First-principles data

amorphous InGaZnO₄ cooled from the melt at 270 K/ps, O atom (bonded to 1 In and 2 Ga; 2.93 Å from the defect) at an O vacancy holding one H (charge -1; as H on metal; the missing O was bonded to 2 In and 1 Ga; nearest metals Ga at 1.6 Å, In at 2.1 Å, In at 2.7 Å, Ga at 3.5 Å and Ga at 3.6 Å) by r2SCAN meta-GGA (remark: such values missed their lab check; a learned potential made the glass; it may ionize in a larger cell; metals trap two of the electrons, and in HSE06 such forms are almost never as stable as charge +1) -> ¹⁷O C_Q 5.96 MHz, EFG tensor asymmetry 0.59